Simulation summary

r2SCAN with HSE06 band edges run on Na8GeAs4 in Fd-3m, interstitial H, in the growth that favours it most (remark: further charges may be stable) finished: defect formation energy ΔH_D,q (q = +1, E_F = E_V) = 0.50 eV, defect formation energy ΔH_D,q (q = -1, E_F = E_V) = 1.87 eV
r2SCAN+U run on monoclinic Ni5O6 in C2/m, monoclinic finished: average volume per atom = 9.6 Å3/atom
r2SCAN with HSE06 band edges run on monoclinic Al4Y2Sr6O15 in C2, monoclinic, Dy substitutional on Y, Δμ at the growth limit of lowest defect ΔH_f finished: ΔH_f (E_F = E_VBM + E_g/2) = -0.07 eV
DFT (r2SCAN) run on TlScMo2O8 in P-3m1, (0001) surface, ending in half a plane of Tl over O finished: mean tensile surface stress (τ_11 + τ_22)/2 = -0.1 N/m